DFT results

W (tungsten) (Im3̄m), kink in the step along [001] on the (110) surface, non-reconstructed (14 7 1̄) vicinal model, 11.0 Å between kinks, 6.7 Å terraces, W site with CN = 12 for r_cut = 3.28 Å / PBEsol / outward displacement from the bulk position normal to the vicinal surface: 0.03 Å / average relative bond-length change Δd/d_bulk: -0.4 % / centre of gravity of the occupied d states referenced to the Fermi energy: -2.69 eV
Pt (platinum) (Fm3̄m), open step along [11-2] on the (111) surface, 11-fold coordinated Pt atom (neighbors within 3.32 Å) on the stepped (354) surface with 11.1 Å wide terraces and unreconstructed single-layer steps / PBEsol / outward displacement from the bulk position normal to the vicinal surface: 0.12 Å / average relative bond-length change Δd/d_bulk: 0.8 % / centre of gravity of the occupied d states referenced to the Fermi energy: -3.06 eV